Calculated properties

crystal  symmetry  system  method  remark  result
polar orthorhombic HfO2  No. 29  nitrogen-fluorine pair (N_O–F_O), charge -1, spin 1/2, on the O site with 3 Hf at a mean 2.10 Å and the O site with 4 Hf at a mean 2.18 Å, about C1 symmetry, nucleus: O with 4 Hf at 2.11 to 2.21 Å, 2.14 Å from the atom with the most spin  r2SCAN on HSE06 geometries  this charge is never the stable one; the electron may be partly the host's own; in a test radical the isotropic part was over 25% off the all-electron value  isotropic ¹⁷O hyperfine coupling a -15.5 MHz; axial ¹⁷O hyperfine coupling b (A∥ = a + 2b) -7.36 MHz
HCOO adsorbed on the Ir(211) surface with 1.6 preadsorbed Cp ligands per nm²  -  A = 1.82 nm²  rev-vdW-DF2  -  net Bader charge on the adsorbate -0.56 e; work function change on adsorption -0.14 eV; highest harmonic wavenumber of the adsorbate 2962 cm-1
IrSi  No. 62  Mo in solid solution, rich limits from the elemental reference phases or the onset of spontaneous vacancy formation, neglecting secondary compound phases  r2SCAN  not checked against measurements  equilibrium activation energy of diffusion as an interstitial, from its most stable site (Ir-rich) 3.62 eV; equilibrium activation energy of diffusion as an interstitial, from its most stable site (Si-rich) 4.70 eV
In2O3  No. 206  bixbyite-type, (011)[11-1] shear, remaining stresses relaxed  r2SCAN  -  strain energy (at 21% shear strain) 109.4 meV/atom; strain energy (at 24.5% shear strain) 144.7 meV/atom; strain energy (at 28% shear strain) 180.3 meV/atom
ordered Hf0.5Zr0.5O2  No. 7  strontium-nitrogen pair (Sr_Hf–N_O), polar orthorhombic phase, Hf and Zr in alternate (001) planes, charge +1, on the O site with 2 Hf at 2.04 to 2.13 Å and 1 Zr at 2.17 Å, atom: Sr with 7 O at 2.27 to 2.81 Å and 1 N at 2.41 Å, part of the defect  r2SCAN  -  Bader charge of Sr (ground state) 1.59 e
amorphous Si2N2O slab with 1.7 NH2/nm², 3.4 OH/nm² and 3.4 NH/nm² on its surface  -  F atom (bonded to Hf; accepting an H bond from O; one of 2 alike) of intact adsorbed HfF4, coverage = 0.85/nm2  r2SCAN+rVV10  one small patch, and a learned potential made the glass; the surface is metastable, as it has a lower form  bond length F-Hf 1.97 Å; hydrogen-bond length from H to its acceptor (accepted from O) 1.96 Å; height above the adsorbate-free surface's top heavy atom 0.5 Å
amorphous oxide with a metal composition of In:Ga:Zn = 1:2:1  -  O atom (of a hydroxyl; neighbours Zn at 1.98 Å (which has 4 O), Zn at 2.07 Å (4 O); H at 0.974 Å; 0.97 Å from the defect) at interstitial H (charge -1; as a hydroxyl; nearest metals Zn at 2.5 Å, Zn at 2.5 Å, Ga at 2.6 Å, Ga at 2.6 Å and Ga at 2.9 Å)  LAK ΔSCF on r2SCAN geometries  a learned potential made the glass; metals trap two of the electrons, and in HSE06 such forms are almost never as stable as charge +1; includes a lasting rearrangement of the glass; without the cell's charged background, about 0.2 eV higher per unit of positive charge  core-level O 1s binding-energy shift (relative to its element's mean in the defect-free film) 0.52 eV
α-cristobalite SiO2(101) with 4.9 single silanols per nm²  -  band of the antisymmetric deformation of CH3 bonded to C (2 modes per cell) at the reacting site after the step O-H* + Hf(MeCp)2Me(OMe) → O-Hf(MeCp)Me(OMe)* + MeCpH, 1.6 nm² cell  rev-vdW-DF2  not checked against measurements; the product may have lower forms  infrared intensity (per cell, field normal to the surface) 7.2 km/mol
alpha-Al2O3  -  tungsten atom occupying an aluminum lattice site, net magnetization 0 μB (q = +3), 1 μB (q = +2)  DD-r2SCAN  a lower state was found; such values missed their lab check  relaxation energy (charge +3, from the geometry of charge +2) 1.31 eV; Huang Rhys factor (charge +3, from the geometry of charge +2) 16; effective phonon energy (charge +3, along the +3/+2 configuration coordinate) 72 meV; relaxation energy (charge +2, from the geometry of charge +3) 1.33 eV; Huang Rhys factor (charge +2, from the geometry of charge +3) 17; effective phonon energy (charge +2, along the +3/+2 configuration coordinate) 71 meV
B1 MgO  -  titanium-aluminum pair (Ti_Mg–Al_Mg), charge +1, spin 1, about C2v symmetry, nucleus: O with 5 Mg at 2.08 to 2.12 Å and 1 Ti at 2.14 Å, 2.14 Å from the atom with the most spin, mean of 2 alike  HSE06  -  principal ¹⁷O hyperfine value (smallest in size) 1.53 MHz; principal ¹⁷O hyperfine value (middle in size) 2.36 MHz; principal ¹⁷O hyperfine value (largest in size) -3.53 MHz; core-polarization part of the isotropic ¹⁷O hyperfine coupling 0.66 MHz
a single Mg adatom on Mo(100)  -  -  transition-state theory on PBEsol  the same calculation in r2SCAN+rVV10 missed its lab check on barriers  rate per path of hopping in the easiest direction (25 °C) 4700 s⁻¹; rate per path of hopping in the easiest direction (100 °C) 310000 s⁻¹; rate per path of hopping in the easiest direction (250 °C) 3.8e+07 s⁻¹; rate per path of hopping in the easiest direction (400 °C) 5.4e+08 s⁻¹
wurtzite AlN  No. 186  nitrogen-nitrogen pair (N_i–N_i), defect charge +2, Cs point symmetry  PBEsol at r2SCAN's lattice  -  bond length N-N (the shortest at the defect) 1.280 Å
amorphous Ga-Zn oxide (Ga:Zn = 5:1)  -  Ga atom (bonded to 5 O; to 4 O without the defect; 3.77 Å from the defect) at an O vacancy (charge 0; the missing O was bonded to 2 Ga and 1 Zn; nearest metals Ga at 1.3 Å, Zn at 1.8 Å, Ga at 2.4 Å, Ga at 2.9 Å and Zn at 3.5 Å)  HSE06 on r2SCAN geometries  such values missed their lab check; a learned potential made the glass  quadrupole coupling C_Q of ⁷¹Ga 14.5 MHz
shorted parallel-plate capacitor made of (0001)-oriented WZ Al0.67Sc0.33N and (111)-oriented, titanium-terminated TiN electrodes  -  8 cation planes thick, ordered alloy with zigzag chains of the rarer cation, rock-salt TiN strained to fit the film, single domain, with Si in place of all the outermost cations at its top interface, polarized toward the top interface, planes counted from the interface that the polarization points away from  r2SCAN+rVV10  not checked against measurements; the electrode is strained by up to 5.6%  density of states at the Fermi level in cation plane 7 0.0048 per eV per cation; density of states at the Fermi level in cation plane 8 0.020 per eV per cation
clean diamond(100)-(2×1) surface with symmetric dimers  -  surface C atom (bonded to 3 C, and to C of the adsorbate; 0.1 Å above the adsorbate-free surface's top heavy atom) beside reacted Hf(NMe2)4 (split into C8H23HfN4 (on C) and H (on C)), coverage = 0.99/nm2  r2SCAN on r2SCAN+rVV10 geometries  other products may be lower  Bader charge of C (ground state) 0.03 e; Bader charge of C (with the core hole, counting its charge) -0.93 e
RhSi  Pnma  C trapped at a vacancy of Rh, C next to 4 Si and 1 Rh, host Si displaced off the lattice sites  r2SCAN  -  vibrational energy ħω of C in the fixed host (lowest of three modes) 57 meV; vibrational energy ħω of C in the fixed host (middle of three modes) 81 meV; vibrational energy ħω of C in the fixed host (highest of three modes) 99 meV
hydroxylated w-ZnO(0001) with a bridging OH coverage of 5.6 nm⁻²  -  surface Zn atom (bonded to 3 O, and to N of the adsorbate; 1.0 Å below the adsorbate-free surface's top heavy atom) beside the adsorbed product of the step O-H* + Ta(NMe2)5 → O-Ta(NMe2)4* + HNMe2, coverage = 0.92/nm2  r2SCAN ΔSCF on r2SCAN+rVV10 geometries  its lab check passed, but had no case like this; the slab has an unscreened polarization field; the slab's own field lowers the top's lines by roughly 0.2 eV against the substrate's; the product may have lower forms  core-level Zn 2p3/2 binding-energy shift (relative to the substrate's own line) 0.01 eV; initial-state part of the Zn 2p3/2 shift (relative to the substrate's own line) 0.01 eV
reaction Al(N(CH3)2)2(Me-amd)* → Al(N(CH3)2)(Me-amd)* + N(CH3)2* on Al/Cu-terminated θ-CuAl2(101)  -  Me-amd: N,N'-dimethylacetamidinate  harmonic transition-state theory on optB88-vdW//rev-vdW-DF2  the same calculation in rev-vdW-DF2 missed its lab check on barriers  log10 of the forward rate constant in s⁻¹ (200 °C) 9.4; log10 of the forward rate constant in s⁻¹ (300 °C) 10.5; log10 of the forward rate constant in s⁻¹ (400 °C) 11.3; log10 of the backward rate constant in s⁻¹ (300 °C, per site at unit coverages) 5.2; log10 of the reaction probability per collision from the gas (300 °C) 0.0
Mn(SO4)2(H2O)4²⁻ ion in water solution  -  octahedral, sextet, ligand bound by 2 sulfuryl O; ligand, in any protonation state: sulfate  B3LYP-D4/C-PCM with no outer waters  -  shortest bond length from Mn to the ligand's sulfuryl O 2.148 Å; longest bond length from Mn to the ligand's sulfuryl O 2.154 Å; shortest bond length from Mn to water 2.242 Å; longest bond length from Mn to water 2.251 Å
4H-SiC  P63mc  O on C's site next to S on C's site, 4H polytype, charge +1, spin 1/2, on the hexagonal site of C and the hexagonal site of C, about C1 symmetry, nucleus: C with 4 Si at 1.88 to 1.89 Å, 4.73 Å from the atom with the most spin  HSE06  probably depends on the cell's size; sensitive to the k-mesh  net spin on the atom (in its Voronoi cell) 0.011 electrons; net s spin on the atom (in its PAW sphere) 0.005 electrons
baddeleyite (ZrO2)  -  strontium-carbon pair (Sr_Zr–C_O), charge -2, on the O site with 4 Zr at 2.15 to 2.27 Å, atom: Sr with 6 O at 2.30 to 2.50 Å and 1 C at 2.54 Å, part of the defect  HSE06 ΔSCF on r2SCAN geometries  such values missed their lab check, which had only other elements  core-level Sr 3d binding-energy shift (relative to Sr on Zr's site at charge -2) 0.26 eV
polar Pca2₁ ZrO2 containing Be on 3.12% of cation sites together with compensating O-site vacancies on 1.56% of O sites  -  uniform switching with polar-spacer interchange, (001) film, ε_biax = -2%, one quasirandom Zr31BeO63 cell  PBEsol  the same calculation in r2SCAN+rVV10 missed its lab check; real films switch at far lower fields  intrinsic coercive field from the path's steepest slope (forward) 6.7 MV/cm; intrinsic coercive field from the path's steepest slope (backward) 8.2 MV/cm
Ge  Fd-3m  ordered alloy with Si on 1 of 16 Ge sites, neutral Ge15Si cell of symmetry F-43m  RPBE  -  mean lattice constant a (of the host's cell) 5.795 Å
amorphous oxide with a metal composition of In:Ga:Zn = 2:3:1  -  O atom (bonded to 1 In, 2 Ga and 1 Zn; 2.41 Å from the defect) at an O vacancy with one H 2.1 Å away (charge -1; as H on metal; the missing O was bonded to 1 In and 2 Ga; the metals nearest to the vacant site are Ga at 1.6 Å, Ga at 1.6 Å, In at 2.3 Å, Ga at 3.5 Å and Ga at 3.8 Å)  LAK on r2SCAN geometries  such values missed their lab check; a learned potential made the glass; metals trap two of the electrons, and in HSE06 such forms are almost never as stable as charge +1; the sign means little, as η is near 1  quadrupole coupling C_Q of ¹⁷O 1.72 MHz
an extra Au atom in amorphous HfSiO4  -  charge +3, Fermi level at mid-gap, mean over cells' lowest sites  HSE06 on r2SCAN geometries  not checked against measurements; a learned potential made the glass  solution energy (against a free Au atom) 2.58 eV
wurtzite GaN  -  cadmium-arsenic pair (Cd_Ga–As_N), charge 0, spin 1/2, about Cs symmetry, nucleus: Ga with 3 N at 1.92 to 1.94 Å and 1 As at 2.27 Å, 2.27 Å from the atom with the most spin, mean of 2 alike  r2SCAN on HSE06 geometries  -  quadrupole coupling eQVzz/h of ⁶⁹Ga 12.3 MHz; net spin on the atom (in its Voronoi cell) 0.008 electrons
thermal Ru ALD on Ru(10-11) using (ethylbenzene)(1,3-butadiene)Ru(0) and O3  -  doses: 10 Pa for 2 s then 100 Pa for 10 s, with 5 s purges, PhEt: ethylbenzene  a mean-field microkinetic model on r2SCAN+rVV10//rev-vdW-DF2 (worse than guessing on published processes)  this model missed its lab check; the precursor already loosens a ligand as it lands; the model has no sink for the precursor's carbon, so any that stays limits growth; saturation is unsure, as dense layers rebuild the surface; no growth of Ru, with solid RuO2 favoured; that may be false, as this functional puts deposition too far uphill  net Ru growth per cycle (100 °C) 0.00 atoms/nm²
O vacancy near the interface of HfO2 on SiO2 on Si(001)  -  second SiO2/HfO2 interface (3), 1.7 Å into the amorphous SiO2, at a site bonded to 2 Si  HSE06  one site in one model  net spin moment (charge state +2) 0.00 μB; shortest distance across the vacancy, Si-Si (charge state +2) 4.49 Å
β-Ga2O3  C2/m  Li on Ga's site next to N on O's site, charge 0, spin 1/2, on the O site with 3 Ga at a mean 1.91 Å and the Ga site with 6 O at a mean 2.00 Å, about C1 symmetry, nucleus: Ga with 4 O at 1.80 to 1.96 Å, 2.78 Å from the atom with the most spin  r2SCAN on HSE06 geometries  the isotropic part lacks core polarization; in a test radical the isotropic part was over 25% off the all-electron value  isotropic ⁶⁹Ga hyperfine coupling a -13.0 MHz; axial ⁶⁹Ga hyperfine coupling b (A∥ = a + 2b) 1.11 MHz
ZB GaAs  -  hydrogen-vacancy pair (H_i–V_As), charge +2, C3v symmetry, local vibrational mode: the 2nd highest of 2, a bend or wag of H across its bond to Ga, 2-fold degenerate  PBEsol at r2SCAN's lattice  -  harmonic wavenumber (64-site cell, one k-point) 442 cm-1
the reaction SiF3N(CH3)2* → N(CH3)2* + SiF3* on Mo/Si-terminated tetragonal MoSi2(110)  -  -  r2SCAN+rVV10//rev-vdW-DF2  not checked against measurements  reaction energy (each species adsorbed separately) -0.27 eV
F_O defect in amorphous InGaZnO4  -  O site, original bond lengths 1.92 Å (Ga) and 1.94, 1.99, 2.06 Å (Zn)  HSE06 (relaxed in HSE06)  a learned potential made the glass; not checked against measurements; one site in one model  Fermi level, counted upwards from the conduction band minimum, at which the ion takes two electrons and parts into a neutral O vacancy and a distant ion (charge +1) 0.63 eV